Simulation summary

Formula, Space group, Case, Theory, Remark, Result
RbBr2Cl, "P-1, No. 2", "fluorine on the chlorine site, on 1 of 6 sublattice sites", PBEsol, -, energy of substitution -1.27 eV
211 MAX phase Hf2AlC, -, -, PBEsol, -, formation enthalpy -0.73 eV/atom
Y4Al2O(100), "I4/mmm, No. 139", 11.4 Å thin film, MACE-MPA-0 (machine-learned potential), -, surface energy γ 0.95 J/m²
ErCoIn5, "P4/mmm, No. 123", "manganese on the cobalt site, on 1 of 4 sublattice sites", MACE-MPA-0 (machine-learned potential), -, energy of substitution 0.41 eV
tetragonal WO3(101), "P4/ncc, No. 130", 11.0 Å thin film, PBEsol, -, surface energy γ 2.51 J/m²
Ti4NbAl5, Cm, "neutral Ti vacancy (next to 9 Al and 3 Ti), 30-atom cell", r2SCAN, -, mean outward NN displacement Δr around the defect -0.018 Å; greatest distance moved by any host atom 0.175 Å
SrIr4In6(001), "I-42m, No. 121", 15.0 Å thin film, PBEsol, -, calculated energy band gap 0.00 eV
Sr4Ag, "R-3m, No. 166", "palladium on the silver site, on 1 of 7 sublattice sites", r2SCAN, -, density of states N(E) averaged over approximately EF ± 0.4 eV 0.954 states/eV per atom
MgSc2Se(11-20), "R-3m, No. 166", 7.2 Å thin film, HSE06, doubtful: it includes the strain energy of another functional's geometry, surface energy γ 0.96 J/m²
ZrBr2I2, "P-1, No. 2", "titanium on the zirconium site, on 1 of 6 sublattice sites", r2SCAN+D3(BJ), -, unit cell dimension a 6.988 Å; unit cell dimension b 7.087 Å; length of lattice vector c 7.907 Å; mean dopant-site bond length (CN = 2) 2.349 Å; volume change per atom -1.290 %
Mn5Co6Si(001), "Immm, No. 71", 5.9 Å thin film, r2SCAN, -, density of states N(E) averaged over approximately EF ± 0.2 eV 0.688 states/eV per atom; degree of spin polarisation around EF -16.21 %; max. atomic spin moment ms 3.735 μ_B
HfCrN, "P4/nmm, No. 129", "iron on the chromium site, on 1 of 8 sublattice sites", MACE-MPA-0 (machine-learned potential), -, energy of substitution 0.46 eV
Li5AlS4, "P2_1/m, No. 11", "germanium on the aluminum site, on 1 of 4 sublattice sites", r2SCAN, -, total magnetization of the cell 1 μ_B; max. atomic spin moment ms 0.199 μ_B
SnSi3, "P-4m2, No. 115", "neutral silicon vacancy defect (site 3 of 5), 24-atom simulation cell", r2SCAN, doubtful, total magnetization of the cell 0.386 μ_B; max. atomic spin moment ms 0.051 μ_B
Y2ScGaN, P4/mmm, "neutral Ga-on-N antisite, 30-atom cell", r2SCAN, -, mean outward NN displacement Δr around the defect 0.176 Å; greatest distance moved by any host atom 0.559 Å
Na2FeBr4, Cmmm, "Cl substituting for Br (5-fold site), 6.25% Cl", M06-SX, -, total magnetization of the cell 16 μ_B; max. atomic spin moment ms 3.699 μ_B